Calculated properties

ωB97M-V//ωB97X-D3(BJ) run on gaseous InMe(tBu), name: (tert-butyl)(methyl)indium finished: In 5p contribution to the hole orbital after ionisation without geometry relaxation = 39 %, C 2p contribution to the hole orbital after ionisation without geometry relaxation = 24 %, In 5s contribution to the hole orbital after ionisation without geometry relaxation = 22 %, H 1s contribution to the hole orbital after ionisation without geometry relaxation = 6 %, proportion of the orbital losing an electron on vertical ionization that is not described by the free atoms' occupied shells = 6 %, √⟨r²⟩ of the orbital emptied upon vertical ionization = 2.1 Å